Simulation summary

We ran PBEsol at r2SCAN's lattice on Cd on Ga's site next to Si on Ga's site in wurtzite GaN (space group P63mc) (charge 0, C1 symmetry) (remark: the defect has a further local mode, which wasn't calculated) and found that its average Si–N bond length over 4 bonds to the defect Si is 1.781 Å.